DFT results

gaseous HfMe (name: methylhafnium) was studied in ωB97M-V//ωB97X-D3(BJ) (remark: spin-contaminated), where its Hf 5d component of the MO emptied upon vertical ionization equals 83 %, its Hf 6s component of the MO emptied upon vertical ionization equals 8 %, its portion of the vertically ionised orbital falling outside the shells occupied in the free atoms equals 9 % and its rms radius of the orbital vacated by ionization without geometry relaxation equals 1.5 angstrom. The reaction InCH3(g) → InCH3* (adsorption of a growth species) on GaN(10-10) surface without adsorbates (1.32 nm² supercell) was studied in HSE06-D3(BJ)//r2SCAN+rVV10 (remark: not checked against measurements), where its E_ads (negative for exothermic adsorption) equals -2.34 eV. the gas-phase dissociative ionization e⁻ + Rh(Me-amd)(cod) → Rh(Me-amd) + cod⁺ + 2 e⁻ (Me-amd: N,N'-dimethylacetamidinato, cod: 1,5-cyclooctadiene) was studied in r2SCAN-D4//ωB97X-D3(BJ) (remark: not checked against measurements; a ground state's spin is unsure), where its thermochemical threshold at 0 K equals 12.39 eV. P21/c HfO2 with 3.12% of the cations replaced by Sc and 3.12% by Nb (0 GPa, Hf30ScNbO64 quasirandom supercell, single configuration) was studied in HSE06 (remark: not checked against measurements), where its mean optical dielectric constant equals 4.31. Within B2GP-PLYP-D3(BJ)//ωB97X-D3(BJ), gaseous Ti(OMe)⁺ (triplet, cation of: methoxotitanium) (remark: the singlet is spin-contaminated, so the true gap is probably about twice this) is found to have a S–T gap E_singlet − E_triplet (without ZPVE) of 0.45 eV. a shorted capacitor of wurtzite Al0.67Sc0.33N (0001) between Pt(111) electrodes (8 cation planes thick, ordered alloy with zigzag chains of the rarer cation, fcc Pt strained to fit the film, abrupt single-domain model, with 2/3 N added for each outermost cation at its top interface, polarized away from the top interface) was studied in PBEsol with a finer k-mesh on r2SCAN+rVV10 geometries (remark: not checked against measurements; an electrode reconstructed; includes any change in the interface's reconstruction), where its uncorrected N incorporation energy at the stoichiometric interface, referenced to N2 at 0 K equals 1.04 eV per N added. CNH2(a) → CNH(a) + H(a) on the Ru(0001) facet was studied in harmonic transition-state theory on optB88-vdW//rev-vdW-DF2 (remark: the same calculation in rev-vdW-DF2 missed its lab check on barriers), where its log₁₀ of the forward rate constant k_f (s⁻¹) at 200 °C equals 2.4, its log₁₀ of the forward rate constant k_f (s⁻¹) at 300 °C equals 4.3, its log₁₀ of the forward rate constant k_f (s⁻¹) at 400 °C equals 5.7 and its log10 of the site-normalized backward rate constant in s⁻¹ at unit coverages, 300 °C equals 4.2. Within GGA-PBEsol, the band of the Si-H stretch of SiH bonded to Cl and two Ge (one mode per cell) at the reacting site before the step Cl* + H* → HCl(g) (with both atoms from the first of two neighbouring top atoms that aren't dimerised (SiH-Cl and SiH-H); each site atom also has an outer H) on otherwise H-covered Ge(001)-2×1, with its top layer of Si (2.6 nm² surface cell) is found to have a bond length averaged over the stretching bonds of 1.512 angstrom. single Mg atom on a freestanding h-BN monolayer with a tetravacancy made by removing one boron atom and its three nearest neighbours was studied in rev-vdW-DF2 on r2SCAN+rVV10 geometries (remark: the same calculation in r2SCAN+rVV10 missed its lab check), where its −ΔE_ads at the most stable site, relative to the free atom equals 0.20 eV, its penetration transition-state energy vs. free atom equals 0.81 eV, its ΔE_min (ref. adatom on pristine sheet) equals -0.05 eV and its ΔE_TS for passing through the sheet (ref. adatom on pristine sheet) equals 0.96 eV. Within HSE06 on r2SCAN+rVV10 geometries, Ca substituting for Ga at the 180° domain wall on (10-10) in wurtzite GaN (IDB*-type inversion domain wall (zigzag), defect in the -1 charge state, areal defect density 1/99 Å⁻², flat-wall migration) (remark: not checked against measurements) is found to have a domain-wall motion barrier without the defect, for the same wall area of 3.425 eV. WF4(a) → WF3(a) + F(a) on the W(110) facet was studied in r2SCAN+rVV10//rev-vdW-DF2 (remark: the same calculation in rev-vdW-DF2 missed its lab check), where its energy barrier for the surface reaction from the adsorbed initial state equals 0.74 eV and its E_TS relative to the gas-phase reactant equals -4.11 eV. Within r²SCAN, the V_O-N_O associate in monoclinic HfO2 (P21/c, monoclinic) (energetically preferred configuration in each charge state) (remark: not checked against measurements) is found to have a (0/1+) defect level above the top of the valence band of 3.25 eV, a shift per unit pressure of the (+1/0) defect level measured from the valence band edge, E_T − E_V of -2 meV/GPa and a d(E_C − E_T)/dp, +1/0 level of 7 meV/GPa.